Calculated properties

Calculations on orthorhombic NiFeMo<sub>2</sub>Ti<sub>12</sub> [Cmmm] with r2SCAN meta-GGA yield a density of states N(E) averaged over approximately E<sub>F</sub> ± 0.4 eV of 1.275 states/eV per atom and an enthalpy of mixing ΔH<sub>mix</sub> from the I4/mmm end members Ti<sub>6</sub>MoFe and Ti<sub>6</sub>MoNi of -5.420 meV atom⁻¹.

Calculations on a cobalt atom occupying a platinum lattice site in rhombohedral Ni<sub>3</sub>PtGeSi<sub>3</sub> [R3] (substituted fraction x = 1/4) with HSE06 hybrid DFT yield a density of states N(E) averaged over approximately E<sub>F</sub> ± 0.4 eV of 0.260 states/eV per atom.

With r²SCAN+SOC, we obtain for rhombohedral CoRuVSi<sub>3</sub> [R3m] a density of states N(E) averaged over approximately E<sub>F</sub> ± 0.4 eV of 0.553 states/eV per atom.

With optB88-vdW, we obtain for a neutral indium vacancy defect in rhombohedral SnIn<sub>6</sub>Ag<sub>12</sub> [R-3] (38-atom simulation cell) a density of states N(E) averaged over approximately E<sub>F</sub> ± 0.4 eV of 0.344 states/eV per atom.

Calculations on Ag substituting for Sr in Sr2Cu3O5 [Cmmm] (1 in 8) with DFT (PBEsol) yield a density of states N(E) averaged over approximately E<sub>F</sub> ± 0.4 eV of 0.298 states/eV per atom.

Calculations on a neutral zirconium vacancy defect (14-fold site) in triclinic Zr<sub>4</sub>ScN [P-1] (36-atom simulation cell) with optPBE-vdW yield a density of states N(E) averaged over approximately E<sub>F</sub> ± 0.4 eV of 1.056 states/eV per atom.

Calculations on orthorhombic InRh<sub>4</sub>Ca<sub>2</sub>Sb<sub>3</sub> [C222] with r2SCAN meta-GGA yield a density of states N(E) averaged over approximately E<sub>F</sub> ± 0.4 eV of 0.555 states/eV per atom.

With r2SCAN meta-GGA, we obtain for Hg substituting for In in MgPt2In [P4/mmm] (1 in 8) a density of states N(E) averaged over approximately E<sub>F</sub> ± 0.4 eV of 0.254 states/eV per atom.